Relaxed structures from a DFT study of the aqueous cleavage of the Si-H bond of Si(CH3)3-H (a cluster model of hydrogen-rich SiC or SiCO) by HF2⁻; 3 further explicit waters

They can include metastable forms and fragments. Learned potentials proposed many of the starting structures.

The reactants' complex (3 C, 2 F, 17 H, 3 O and 1 Si atoms, charge -1, singlet), relaxed in B3LYP-D4 in a continuum of water:
26
pbc="F F F"
C 1.32 -0.784 -0.584
Si 1.319 0.948 -1.297
C 1.36 2.228 0.071
C -0.176 1.206 -2.398
H 2.552 1.112 -2.132
F -1.362 -3.308 0.832
F -0.067 -2.606 2.578
O -2.357 -1.307 -0.616
O -2.168 0.784 1.258
O 0.089 0.046 2.77
H 0.418 -0.947 0.027
H 1.329 -1.544 -1.383
H 2.2 -0.951 0.058
H 0.441 2.168 0.677
H 1.43 3.249 -0.339
H 2.221 2.067 0.741
H -1.104 1.13 -1.807
H -0.217 0.448 -3.197
H -0.157 2.202 -2.871
H -0.713 -2.959 1.705
H -1.971 -2.066 -0.113
H -1.71 -1.115 -1.311
H -2.238 0.069 0.588
H -1.375 0.546 1.787
H 0.076 -0.94 2.698
H 0.863 0.323 2.257

The products' complex (3 C, 2 F, 17 H, 3 O and 1 Si atoms, charge -1, singlet), relaxed in B3LYP-D4 in a continuum of water:
26
pbc="F F F"
C 0.65 0.757 1.567
Si -0.058 1.25 -0.075
C -1.908 1.125 -0.126
C 0.573 2.888 -0.675
H 3.777 0.356 -0.641
F 0.5 0.123 -1.17
F -0.622 -3.476 -0.042
O -1.801 -2.367 1.977
O -1.355 -2.013 -2.077
O 1.742 -2.368 -0.148
H 1.751 0.763 1.545
H 0.319 1.47 2.341
H 0.31 -0.248 1.862
H -2.35 1.858 0.569
H -2.296 1.336 -1.137
H -2.248 0.121 0.175
H 0.195 3.116 -1.685
H 1.675 2.903 -0.7
H 0.236 3.689 0.005
H 0.854 -2.817 -0.089
H -1.71 -1.413 1.838
H -1.342 -2.783 1.193
H -0.795 -1.229 -1.965
H -1.102 -2.595 -1.309
H 3.471 1.048 -0.72
H 1.532 -1.493 -0.511
